amorphous oxide with a metal composition of In:Ga:Zn = 2:3:1, Ga atom (bonded to 5 O; 3.78 Å from the defect) at interstitial H (charge -1; as a hydroxyl; nearest metals Ga at 2.5 Å, In at 2.6 Å, In at 2.7 Å, In at 3.0 Å and In at 3.2 Å)
functional: HSE06 on r2SCAN geometries
remark: such values missed their lab check; a learned potential made the glass; it may ionize in a larger cell; metals trap two of the electrons, and in HSE06 such forms are almost never as stable as charge +1; the sign means little, as η is near 1
quadrupole coupling C_Q of ⁷¹Ga: -6.9 MHz

a-In-Zn-O (cation ratio In:Zn = 2:1), In atom (bonded to 4 O and 1 H; to 5 O without the defect; 2.08 Å from the defect) at an O vacancy holding two H (charge +2; as one H on metal and a hydroxyl; the missing O was bonded to 3 In and 1 Zn; nearest metals In at 2.1 Å, In at 2.1 Å, In at 2.6 Å, Zn at 2.9 Å and In at 3.2 Å)
functional: DFT-r2SCAN
remark: not checked against measurements; a learned potential made the glass; without the cell's charged background, about 0.2 eV higher per unit of positive charge; with the core hole its sign may differ
initial-state In 1s binding-energy shift (relative to its element's mean in the defect-free film): 0.07 eV
initial-state In 1s binding-energy shift (relative to the same atom without the defect): 0.42 eV